tetragonal Pd4S (P-421c, tetragonal)
functional: r²SCAN
phonon energy below which half of the resistivity at 77 K lies: 11 meV

Na3AuIn2 (Fd-3m)
functional: r²SCAN
phonon energy below which half of the resistivity at 77 K lies: 8.6 meV

tetragonal PdTh2 (I4/mcm, tetragonal)
functional: r²SCAN
phonon energy below which half of the resistivity at 77 K lies: 7.9 meV

cubic InAgLi2 (F-43m, cubic)
functional: r²SCAN
phonon energy below which half of the resistivity at 77 K lies: 7.7 meV

tetragonal GaCaN (P4/nmm, tetragonal)
functional: r²SCAN
phonon energy below which half of the resistivity at 77 K lies: 12 meV

NbCoSi (Pnma)
functional: r²SCAN
phonon energy below which half of the resistivity at 77 K lies: 22 meV

Sc2Se (Cmcm)
functional: r²SCAN
phonon energy below which half of the resistivity at 77 K lies: 16 meV

orthorhombic Sm2Li2Ge3 (Cmcm, orthorhombic)
functional: r²SCAN
phonon energy below which half of the resistivity at 77 K lies: 13 meV